First-principles data

According to r2SCAN+D3(BJ)-ATM, cubic MgZrRu4 in No. 216 (ε_biax = +3% in the (001) plane, all other strains zero) has a DOS within ~0.2 eV of EF of 1.155 states/eV per atom, an energy difference ΔE with respect to the unstrained lattice of 36.83 meV per atom and an average in-plane stress (σxx + σyy)/2 (tensile > 0) of 11.48 GPa. According to LDA (VWN), rhombohedral LaAuZn2 in No. 160 has a DOS within ~0.2 eV of EF of 0.901 states/eV per atom and a Fermi velocity averaged over the Fermi surface of 3.629 10⁵ m/s. At the HSE level, tetragonal HfTiZrSn in No. 99 (with the lattice vectors of HfTiNbSn) shows a DOS within ~0.2 eV of EF of 0.916 states/eV per atom and a Fermi velocity averaged over the Fermi surface of 3.323 10⁵ m/s. According to mBEEF, tetragonal NiPdZn5 in No. 123 has a DOS within ~0.2 eV of EF of 0.362 states/eV per atom. According to HSE, cubic V2WMo in No. 225 (under 3 GPa) has a DOS within ~0.2 eV of EF of 0.623 states/eV per atom and a Fermi velocity averaged over the Fermi surface of 7.148 10⁵ m/s. According to r2SCAN+SOC, Ba2Zn2SiSn in P-6m2 has a DOS within ~0.2 eV of EF of 0.240 states/eV per atom. According to HSE06+D3(BJ), 1T-tantalum(IV) selenide (+0.8% [11-20] uniaxial strain) has a DOS within ~0.2 eV of EF of 0.384 states/eV per atom, a Fermi velocity averaged over the Fermi surface of 6.954 10⁵ m/s, an energy difference ΔE with respect to the unstrained lattice of 0.654 meV per atom and a uniaxial stress (tension positive) of 1.313 GPa. At the WC level, orthorhombic MnPtNi4 in No. 65 (+1.5% [100] uniaxial strain) shows a DOS within ~0.2 eV of EF of 1.100 states/eV per atom, a spin polarization near the Fermi level of -38.92 % and a largest atomic spin magnetic moment of 3.353 μ_B. At the r2SCAN+D3(BJ)-ATM level, beta-LiAl in Fd-3m (+1.5% biaxial strain in the (110) plane) shows a DOS within ~0.2 eV of EF of 0.152 states/eV per atom, a Fermi velocity averaged over the Fermi surface of 5.349 10⁵ m/s, a Drude ħω_p (rms average over x, y and z) of 2.611 eV, an energy difference ΔE with respect to the unstrained lattice of 2.889 meV per atom and an average in-plane stress (σxx + σyy)/2 (tensile > 0) of 1.926 GPa. At the HSE level, BaCoNiP2 in I-4m2 shows a DOS within ~0.2 eV of EF of 0.356 states/eV per atom, a spin polarization near the Fermi level of 30.77 % and a largest atomic spin magnetic moment of 1.528 μ_B. According to r²SCAN, monoclinic AgZn4 in No. 12 has a DOS within ~0.2 eV of EF of 0.263 states/eV per atom, a Drude ħω_p (rms average over x, y and z) of 8.536 eV and an orientation-averaged ρλ product of 9.370 10⁻¹⁶ Ω m². According to r2SCAN+rVV10, tetragonal RhCo5 in No. 123 has a DOS within ~0.2 eV of EF of 0.791 states/eV per atom, a spin polarization near the Fermi level of -58.50 % and a largest atomic spin magnetic moment of 2.035 μ_B. According to r²SCAN, CoPt3Al4 in R3 (at 1.5 GPa) has a DOS within ~0.2 eV of EF of 0.580 states/eV per atom. At the MGGAC level, monoclinic Ag2HgGaF6 in No. 12 shows a DOS within ~0.2 eV of EF of 0.220 states/eV per atom. At the r²SCAN level, orthorhombic Mg2AuIn in No. 65 shows a DOS within ~0.2 eV of EF of 0.268 states/eV per atom, a Fermi velocity averaged over the Fermi surface of 11.18 10⁵ m/s, a Drude ħω_p (rms average over x, y and z) of 8.190 eV and an orientation-averaged ρλ product of 9.732 10⁻¹⁶ Ω m². According to BLYP, hexagonal BaCuSi in No. 194 has a DOS within ~0.2 eV of EF of 0.753 states/eV per atom.